| Crystal | System | Method | Remark | Result |
|---|---|---|---|---|
| the reaction AlF* + H* → Al* + HF* on Rh(100) | - | harmonic transition-state theory on r²SCAN+rVV10//rev-vdW-DF2 | the same calculation in rev-vdW-DF2 missed its lab check on barriers; no saddle was found on the path | log10 of the forward rate coefficient in s⁻¹ per surface site at 200 °C, for unit coverages of the reactants -10.5; log10 of the forward rate coefficient in s⁻¹ per surface site at 300 °C, for unit coverages of the reactants -6.0; log10 of the forward rate coefficient in s⁻¹ per surface site at 400 °C, for unit coverages of the reactants -2.9 |
| reaction Ir(MeCp)(chd)* → Ir(chd)* + (MeCp)* on Ir(211) | chd: 1,3-cyclohexadiene | harmonic transition-state theory on rev-vdW-DF2 | this method missed its lab check on barriers; an adsorbate's ring lies on the surface, and has nearly left its metal | log10 of the rate constant of the forward reaction in s⁻¹ at 200 °C 3.9; log10 of the rate constant of the forward reaction in s⁻¹ at 300 °C 5.5; log10 of the rate constant of the forward reaction in s⁻¹ at 400 °C 6.6 |
| Ru(cyclo-CCHCHCHCH)(CH3)(CO)2* → Ru(CH3)(CO)2* + cyclo-CCHCHCHCH* on Ru(0001) | - | harmonic transition-state theory on rev-vdW-DF2 | this method missed its lab check on barriers; a ligand is bound by another atom than usual; an adsorbate's ring lies on the surface, and has nearly left its metal | log10 of the rate constant of the forward reaction in s⁻¹ at 200 °C 2.8; log10 of the rate constant of the forward reaction in s⁻¹ at 300 °C 4.5; log10 of the rate constant of the forward reaction in s⁻¹ at 400 °C 5.8 |